Simulation summary

Compound; Space group; Theory; Real part of the dielectric function at 633 nm; Absorptive part ε_2 of the complex permittivity for 633 nm light
Y4AgGa12; Im-3m; r²SCAN; -12; 28
Sr3Ag2Sn; Cmmm; r²SCAN; -4.8; 9.3
Ta-Rh-Cu compound Ta₂RhCu; P4mm, No. 99; r²SCAN; 10; 18
calcium ruthenium germanide Ca₃Ru₂Ge₇; Cmmm, No. 65; r²SCAN; -2.6; 15
Y3CoGe7; Amm2; r²SCAN; -1.6; 26
calcium bismuth sulfide Ca₂BiS; R3̄m, No. 166; r²SCAN+rVV10; 0.84; 2.6
Ca-Rh-Ga-Sn compound CaRh₂GaSn; P4/nmm, No. 129; r²SCAN; -4.8; 17
La-Pt-Ga compound La₃Pt₄Ga₇; C2/m, No. 12; r²SCAN; -8.0; 21
calcium bismuth antimonide Ca₂Bi₄Sb; I4/mmm, No. 139; r²SCAN+rVV10; -17; 8.7
Ca-Rh-Ir-Sn compound Ca₂RhIr₃Sn₄; P4̄m2, No. 115; r²SCAN; -6.8; 15
V-Mo-Mn compound V₃MoMn₂; P4/mmm, No. 123; r²SCAN; 0.68; 30
La3CTe2; C2/c; r²SCAN+rVV10; 10; 7.2